Computed values

## gaseous TiCl2(OEt), name: dichloro(ethoxo)titanium
binary-encounter-Bethe (BEB) theory on Hartree-Fock orbitals with an ωB97M-V threshold results
remark: not checked against measurements
total electron impact ionisation cross-section at 10 eV: 0.0844 Å²
total electron impact ionisation cross-section at 12 eV: 0.202 Å²
total electron impact ionisation cross-section at 15 eV: 1.62 Å²
total electron impact ionisation cross-section at 20 eV: 5.19 Å²

## monoclinic (P21/c) Hf0.5Zr0.5O2 with La on 12.5% of the cation sites, Ti on 6.25% of the cation sites and compensating vacancies on 3.12% of the O sites, stress-free, one quasi-random Hf13Zr13La4Ti2O62 cell
r2SCAN+rVV10 results
mean Born dynamical charge of La: 4.31 e
mean Born dynamical charge of Hf: 5.20 e
mean Born dynamical charge of Zr: 5.23 e
mean Born dynamical charge of Ti: 5.07 e
mean Born dynamical charge of O: -2.63 e

## A-type La₂O₃, aluminum–hydrogen complex (Al_La–Hᵢ), charge 0, spin 1/2, about C1 symmetry, nucleus: La with 7 O at 2.33 to 2.75 Å, 3.86 Å from the atom with the most spin
DD-PBE0 on HSE06 geometries results
remark: this charge is never the stable one; the cell is far too small for this state
spin density integrated over the atom's Voronoi cell: 0.005 electrons

## reaction Ru(C6H6)(chd)* + O* → Ru(chd)* + cyclo[CH(O)CHCHCHCHCH]* on Ru(10-11), chd: 1,3-cyclohexadiene
r2SCAN+rVV10//rev-vdW-DF2 results
remark: this method puts whole depositions too far uphill; an adsorbate's ring lies on the surface, and has nearly left its metal
reaction energy relative to isolated adsorbed species, without coadsorbate interactions: -2.37 eV